With ωB97X-D3(BJ), we obtain for the reactant complex of the gas-phase ligand exchange SiH(N(CH3)2)3 + AlCl3 → SiHCl(N(CH3)2)2 + Al(N(CH3)2)Cl2 (singlet) a Si–N separation for the bond that undergoes scission in the reaction of 1.85 Å, a Mayer bond order of the Si–N bond broken in the reaction of 0.78, an Al–Cl separation for the bond that undergoes scission in the reaction of 2.12 Å, a Mayer bond order of the Al–Cl bond broken in the reaction of 1.08, a distance between the Si and Cl atoms that become bonded in the reaction of 3.70 Å and a Mayer bond order (MBO) of the Si–Cl bond created during the reaction of 0.05.